| compound | space group | system | theory | work function [eV] |
|---|---|---|---|---|
| rhombohedral Au1 Ba1 In1 Zn1 | R3m, #160 | (11-20) face, 9.1 Å slab | r²SCAN | 3.08 |
| orthorhombic B1 Rh6 Zn5 | Immm, #71 | (010) face, 8.9 Å slab | HSE | 4.18 |
| orthorhombic Co3 Fe1 Ge1 | Cmcm, #63 | (001) face, 5.9 Å slab | optB88-vdW | 4.73 |
| Nb3In | P4/mmm | (110) surface, 7.2 Å film | GGA-PBEsol | 4.66 |